Computed values

formula, symmetry, case, functional, result
In1 Mg1 Sn1 Zn1, P3m1, -, HSE06, density of states within about 0.2 eV of the Fermi level 0.359 states/eV per atom; mean Fermi velocity 8.997 10⁵ m/s
YZn3, Pm-3m, -, LDA, density of states within about 0.2 eV of the Fermi level 0.787 states/eV per atom; mean Fermi velocity 4.878 10⁵ m/s
Mn1 Rh2, C2/m, at the lattice parameters of MnPd2, r2SCAN+rVV10, density of states within about 0.2 eV of the Fermi level 1.083 states/eV per atom; spin polarisation near the Fermi level 36.97 %; largest spin moment on one atom 4.027 μB
Mo2VN3, Amm2, -, WC, density of states within about 0.2 eV of the Fermi level 0.489 states/eV per atom
NiAuIn, Imma, -, HSE06, density of states within about 0.2 eV of the Fermi level 0.332 states/eV per atom
Co2 Cu2 Ti1, I4/mmm, -, PBEsol, density of states within about 0.2 eV of the Fermi level 0.893 states/eV per atom; spin polarisation near the Fermi level -39.22 %; largest spin moment on one atom 1.587 μB
Al1 Sr2 Zn3, Cm, -, PBEsol, "density of states within about 0.2 eV of the Fermi level 0.565 states/eV per atom; shear modulus (Hill average) 23.26 GPa; Young's modulus (Hill average) 58.90 GPa; Drude plasma energy (mean over directions) 3.553 eV; resistivity times mean free path, ρλ (mean over directions) 20.61 10⁻¹⁶ Ω m²; Poisson's ratio (Hill average) 0.266"
V4C2AsSe, P-6m2, -, PBEsol, density of states within about 0.2 eV of the Fermi level 0.676 states/eV per atom; shear modulus (Hill average) 117.3 GPa; Young's modulus (Hill average) 296.6 GPa; elastic constant C11 347.4 GPa; elastic constant C12 104.7 GPa; elastic constant C13 162.9 GPa
In1 Lu1 Mg2 Y2, P-3m1, "biaxial ε∥ = +1.5%, (0001) plane", r2SCAN+SOC, "density of states within about 0.2 eV of the Fermi level 0.731 states/eV per atom; energy relative to the unstrained cell 5.086 meV/atom; mean in-plane stress, positive in tension 1.987 GPa"
A15 trichromium silicide, -, "biaxial ε∥ = -2.4%, (110) plane", PBEsol, "density of states within about 0.2 eV of the Fermi level 0.637 states/eV per atom; energy relative to the unstrained cell 22.66 meV/atom; mean in-plane stress, positive in tension -14.14 GPa"
ZrPd2Au, I4/mmm, at 10 GPa, HISS+SOC, density of states within about 0.2 eV of the Fermi level 0.257 states/eV per atom; mean Fermi velocity 7.280 10⁵ m/s
In1 Pd2 Pt1, P4/mmm, -, r2SCAN, density of states within about 0.2 eV of the Fermi level 0.741 states/eV per atom; mean Fermi velocity 3.874 10⁵ m/s; shear modulus (Hill average) 53.25 GPa; Young's modulus (Hill average) 145.4 GPa; elastic constant C11 223.7 GPa; elastic constant C12 156.8 GPa
Cu3 Mg2 Ni1, R-3m, at the lattice parameters of Mg2IrCu3, r2SCAN, "density of states within about 0.2 eV of the Fermi level 0.316 states/eV per atom; Drude plasma energy (mean over directions) 4.959 eV; Drude plasma energy (in the basal plane) 5.596 eV; Drude plasma energy (along c) 3.338 eV; resistivity times mean free path, ρλ (mean over directions) 14.21 10⁻¹⁶ Ω m²; resistivity times mean free path, ρλ (in the basal plane) 11.53 10⁻¹⁶ Ω m²"
Fe1 In1 Zr2, P4/mmm, -, PBEsol+SOC, "density of states within about 0.2 eV of the Fermi level 0.814 states/eV per atom; largest spin moment on one atom 1.007 μB; largest orbital moment on one atom, in size 0.023 μB"
beta1-Cu3Al, -, -, LDA, density of states within about 0.2 eV of the Fermi level 0.256 states/eV per atom; mean Fermi velocity 12.08 10⁵ m/s
Ag5 Sn1, P-62m, "(0001) in-plane biaxial strain of +2%, no out-of-plane cell relaxation", vdW-DF-cx, density of states within about 0.2 eV of the Fermi level 0.332 states/eV per atom